Simulation summary

When intermetallic MgTaAu₂ in P4/mmm is calculated with PBEsol, the elastic Debye temperature θ_D is 245.2 K.
We ran PET-MAD-S 1.6 (machine-learned potential) on Ga₂BNP₂ in Cm and found that its elastic Debye temperature θ_D is 608.0 K.
We ran PBEsol on dihafnium nitride in R3̄m and found that its elastic Debye temperature θ_D is 239.7 K.
We ran HSE06 on intermetallic VPd₂Ni in P4/mmm and found that its elastic Debye temperature θ_D is 373.9 K.
We ran MACE-MPA-0 (machine-learned potential) on intermetallic V₁₀NiPt in P1̄ and found that its elastic Debye temperature θ_D is 389.1 K.
When intermetallic PtZnAg₂ in P6̄m2 is calculated with PBEsol, the elastic Debye temperature θ_D is 263.5 K.
We ran PBEsol on the calcium zinc telluride Ca₂ZnTe₃ in P3̄m1 and found that its elastic Debye temperature θ_D is 163.1 K.
We ran PBEsol on the rubidium silver iridium chloride Rb₂AgIrCl₆ in P3̄m1 and found that its elastic Debye temperature θ_D is 120.6 K.
When intermetallic NbTaMo₄ in Cmmm is calculated with PBEsol, the elastic Debye temperature θ_D is 412.2 K.
We ran PET-MAD-S 1.6 (machine-learned potential) on ZrW3O8 in P1 and found that its elastic Debye temperature θ_D is 510.9 K.
We ran HSE06 on the lanthanum zinc oxide La₂ZnO₄ in I4/mmm and found that its elastic Debye temperature θ_D is 404.8 K.
When intermetallic CaLa₂Ir in R3m is calculated with HSE06, the elastic Debye temperature θ_D is 139.0 K.